Simulation summary

Within HSE, a C dangling bond (backed by three C, a C on a Si site of the top layer) near the interface of SiO2 on the polar faces of 4H-SiC (model 4) (0.9 Å into the 4H-SiC from interface 1, the Si face, (0001), of 4H-SiC against SiO2, total charge 0, reaction: C• + H2O → C-OH + H) (remark: one path at one site in one model; not checked against measurements) is found to have an energy of the initial state relative to the neutral dangling bond alone and H2O in the gas of 0.21 eV, an energy of the transition state relative to the neutral dangling bond alone and H2O in the gas of 2.61 eV and an energy of the final state relative to the neutral dangling bond alone and H2O in the gas of 1.74 eV.